r2SCAN+rVV10 gives an O_S center in galena (lead sulphide) a d_NN(O–Pb) at q = 0 of 2.33 Å and an off-center distance of the O dopant, charge state 0 of 0.66 Å.